{"compound": "Ca3ScAlSb4", "space_group": "P-4m2", "method": "DFT (r2SCAN)", "volume [Å³/atom]": 35.1}